Computed values

## non-crystalline InGaZnO4, Ga atom (bonded to 4 O at 1.79 to 1.91 Å), defect-free, quenched sample 5
r2SCAN results
remark: such values missed their lab check; a learned potential made the glass
⁷¹Ga quadrupole coupling constant (C_Q): 21.7 MHz
quadrupole asymmetry parameter η: 0.75